| Crystal | Symmetry | Case | Theory | Result |
|---|---|---|---|---|
| MoPI | P63mc | sheet, 3 layers | PBE+D3(BJ) | ⟨d_NN⟩ 2.551 Å; thickness between the outermost atoms 15.91 Å; mean interlayer spacing ⟨d⟩ 6.208 Å |
| Janus SnSSe | - | 2D slab, 2-layer | PBE+D3(BJ) | ⟨d_NN⟩ 2.639 Å; thickness between the outermost atoms 8.993 Å; mean interlayer spacing ⟨d⟩ 5.917 Å |
| CoMnCTe | Pmn2_1 | (100) facet, slab thickness = 8.8 Å | PBEsol | ⟨d_NN⟩ 2.012 Å; distance between the top and bottom atomic planes of the slab 8.130 Å; minimum nearest-neighbour distance 1.800 Å |
| CdO | Fm-3m | (110) surface, 8.3 Å film | PBEsol | ⟨d_NN⟩ 2.276 Å; distance between the top and bottom atomic planes of the slab 6.462 Å; minimum nearest-neighbour distance 2.247 Å |
| ThCr2Si2-type ScCo2Si2 | - | (100) facet, slab thickness = 3.7 Å | PBEsol | ⟨d_NN⟩ 2.293 Å; distance between the top and bottom atomic planes of the slab 2.615 Å; minimum nearest-neighbour distance 2.238 Å |
| Hf-Ta compound HfTa3 | Cmmm | (010) facet, slab thickness = 9.5 Å | PBEsol | ⟨d_NN⟩ 2.797 Å; distance between the top and bottom atomic planes of the slab 7.618 Å; minimum nearest-neighbour distance 2.730 Å |
| B2 CoFe | - | (110) facet, slab thickness = 7.9 Å | PBEsol | ⟨d_NN⟩ 2.390 Å; distance between the top and bottom atomic planes of the slab 6.014 Å; minimum nearest-neighbour distance 2.343 Å |
| Hg2SSe | Pmc21 | (110) surface, 7.4 Å film | PBEsol | ⟨d_NN⟩ 2.506 Å; distance between the top and bottom atomic planes of the slab 5.546 Å; minimum nearest-neighbour distance 2.423 Å |
| Au-Ga compound AuGa | - | (001) surface slab, ca. 13 Å thick, outermost gallium exchanged for zinc | PBEsol | ⟨d_NN⟩ 2.580 Å; thickness between the outermost atoms 10.97 Å; d_NN between a substituted site and the rest of the film 2.547 Å |
| GaAlNP | P3m1 | (11-20) surface, 3.5 Å film | PBEsol | ⟨d_NN⟩ 1.919 Å; distance between the top and bottom atomic planes of the slab 2.752 Å; minimum nearest-neighbour distance 1.788 Å |
| Nb-Pt compound NbPt2 | Immm | (001) facet, slab thickness = 4.2 Å | PBEsol | ⟨d_NN⟩ 2.787 Å; distance between the top and bottom atomic planes of the slab 2.884 Å; minimum nearest-neighbour distance 2.787 Å |
| ZrTiSi2 | - | (100) film, about 10 Å thick (on the ordered crystal's own axes), with Nb for the outermost Zr | PBEsol | ⟨d_NN⟩ 2.546 Å; thickness between the outermost atoms 8.543 Å; d_NN between a substituted site and the rest of the film 2.532 Å |